Calculated properties

1. fivefold site of GaF3(01-12), reaction Ga(HCOO)2* + F* → Ga vacancy + GaF(HCOO)2(g) at a top Ga atom (originally bonded to 5 F), 2.01 nm² cell: ωB97M-V//r2SCAN+rVV10 (remark: not checked against measurements; a state may be metastable) energy required for desorption of the etch product 5.52 eV
2. HfF4(100) carrying one additional HfF4 formula unit, reaction HfBr2* + 2 F* → HfF2Br2(g) at the added Hf atom (originally bonded to 6 F), 1.52 nm² cell: rev-vdW-DF2//r2SCAN+rVV10 (remark: not checked against measurements) energy required for desorption of the etch product 1.28 eV
3. β-ZrF4(100), reaction ZrBr2* + 2 F* → Zr vacancy + ZrF2Br2(g) at a top Zr atom (originally bonded to 6 F), 1.54 nm² cell: rev-vdW-DF2//r2SCAN+rVV10 (remark: not checked against measurements; a state may be metastable) energy required for desorption of the etch product 2.31 eV
4. LaF3(0001), reaction La(CO)* + 3 F* → La vacancy + LaF3(CO)(g) at a top La atom (originally bonded to 9 F), 1.33 nm² cell: ωB97M-V//r2SCAN+rVV10 (remark: not checked against measurements) energy required for desorption of the etch product 6.54 eV
5. fluorinated α-Al2O3(0001) with 10.2 F/nm², reaction Al(HCOO)* + 2 F* → Al vacancy + AlF2(HCOO)(g) at a top Al atom (originally bonded to 3 F and 3 O), in a rebuilt form of the surface, 1.37 nm² cell: rev-vdW-DF2//r2SCAN+rVV10 (remark: not checked against measurements; the starting site has a lower form; the surface has many rebuilt forms, and lower ones may exist) energy required for desorption of the etch product 4.52 eV
6. bare wurtzite ZnO(10-10), reaction ZnCl2(THF)* + 2 H* (on O) → Zn vacancy holding 2 H + ZnCl2(THF)(g) at a top Zn atom (originally bonded to 3 O), 1.34 nm² cell: ωB97M-V//r2SCAN+rVV10 (remark: not checked against measurements; a state may be metastable) energy required for desorption of the etch product 3.27 eV
7. ZnF2(110), reaction Zn(Me2amd)2* → Zn vacancy + Zn(Me2amd)2(g) (Me2amd = N,N'-dimethylacetamidinate) at a top Zn atom (originally bonded to 5 F), 1.65 nm² cell: HSE06-D3(BJ)//r2SCAN+rVV10 (remark: not checked against measurements; a state may be metastable) energy required for desorption of the etch product 3.44 eV
8. LaCl3(10-10), reaction La(py)2* + 3 Cl* → La vacancy + LaCl3(py)2(g) (py = pyridine) at a top La atom (originally bonded to 8 Cl), 1.96 nm² cell: HSE06-D3(BJ)//r2SCAN+rVV10 (remark: not checked against measurements; a state may be metastable) energy required for desorption of the etch product 4.44 eV
9. m-HfO2(-111) chlorinated to 9.2 Cl per nm², reaction Hf(THF)2* + 4 Cl* → Hf vacancy + HfCl4(THF)2(g) at a top Hf atom (originally bonded to 4 O and 3 Cl), 1.31 nm² cell: r2SCAN+rVV10 (remark: not checked against measurements; a state may be metastable; crowded by its periodic images; includes the strain of a crowded layer; may include a rearrangement of the surface) energy required for desorption of the etch product 1.76 eV
10. fluorinated bixbyite In2O3(111) with 3.4 F/nm², reaction In* + 3 F* → In vacancy + InF3(g) at a top In atom (originally bonded to 3 O and 3 F), 1.78 nm² cell: r2SCAN+rVV10 (remark: not checked against measurements) energy required for desorption of the etch product 6.65 eV
11. NiO(100) at zero adsorbate coverage, reaction NiCl2(NMe3)2* + 2 H* (on O) → Ni vacancy holding 2 H + NiCl2(NMe3)2(g) at a top Ni atom (originally bonded to 5 O), 1.38 nm² cell: r2SCAN+rVV10 (remark: not checked against measurements) energy required for desorption of the etch product 2.07 eV
12. MgCl2(10-14), reaction Mg(HCOO)2* → Mg vacancy + Mg(HCOO)2(g) at a top Mg atom (originally bonded to 5 Cl), 1.56 nm² cell: r2SCAN+rVV10 (remark: not checked against measurements) energy required for desorption of the etch product 3.28 eV